HSE06 run on Cu3Nb2O8 (space group P-1), (001) facet, d_slab = 17.3 Å (remark: not the ground state) finished: surface energy = 0.8 J/m2
HSE06 run on La4SbSe2S (space group Imma), (110) surface, 12.2 Å film (remark: doubtful: it includes the strain energy of another functional's geometry) finished: surface energy = 0.5 J/m2
PET-MAD-S 1.6 (machine-learned potential) run on Ta2Ru5As (space group Pbam), (100) facet, d_slab = 5.4 Å finished: surface energy = 2.7 J/m2
LDA run on Ba3Sn2 (space group P43212), (100) facet, d_slab = 9.8 Å (remark: doubtful: it includes the strain energy of another functional's geometry) finished: surface energy = 0.6 J/m2
PBEsol run on ordered Hf0.5Ti0.5NbO4 (space group Cmm2), (100) facet, d_slab = 10.1 Å (remark: doubtful: the cell isn't fully relaxed) finished: surface energy = 0.7 J/m2
HSE06 run on FeRhCoGa (space group F-43m), (110) facet, d_slab = 4.1 Å (remark: doubtful: it includes the strain energy of another functional's geometry) finished: surface energy = 2.0 J/m2
r2SCAN+SOC run on LaRuGe (space group P4/nmm), (100) facet, d_slab = 17.2 Å (remark: doubtful: it includes the strain energy of another functional's geometry) finished: surface energy = 1.2 J/m2
TM run on Ti2NbZn (space group I4/mmm), (100) facet, d_slab = 7.9 Å (remark: doubtful: it includes the strain energy of another functional's geometry) finished: surface energy = 2.3 J/m2
r2SCAN run on Ni8Sn2Sb (space group Immm), (001) facet, d_slab = 16.4 Å finished: surface energy = 2.0 J/m2
PET-OMat-S (machine-learned potential) run on PuIn (space group P4/mmm), (110) surface, 11.0 Å film finished: surface energy = 0.9 J/m2
PET-OMat-S (machine-learned potential) run on MgBe2S3 (space group Cc), (010) facet, d_slab = 16.4 Å finished: surface energy = 0.5 J/m2
PBEsol run on AgPSe (space group Pnma), (100) surface, 18.4 Å film finished: surface energy = 0.2 J/m2
r2SCAN run on Ag4SnSe5 (space group I4/m), (001) surface, 5.5 Å film finished: surface energy = 0.3 J/m2
r2SCAN run on Hf5Zn3 (space group P4/mmm), (110) facet, d_slab = 4.5 Å finished: surface energy = 2.0 J/m2
LDA run on Ca2H3Br (space group P-3m1), (10-10) facet, d_slab = 10.0 Å (remark: doubtful: it includes the strain energy of another functional's geometry) finished: surface energy = 1.0 J/m2
r2SCAN+SOC run on AuBi (space group Fm-3m), (110) facet, d_slab = 18.6 Å finished: surface energy = 0.5 J/m2